[r²SCAN+rVV10] GeSe2 in P63mc, -1.5% biaxial strain in the (0001) plane: cell volume per atom = 22.5 Å³ per atom
[DFT (r2SCAN)] NbRuPtCu in Pmmm: cell volume per atom = 14.4 Å³ per atom
[DFT (PBEsol)] Mg6Tl2N in Fm-3m: cell volume per atom = 19.2 Å³ per atom
[PET-OMAD-S (machine-learned potential)] Sc2InN3 in C2/m: cell volume per atom = 11.6 Å³ per atom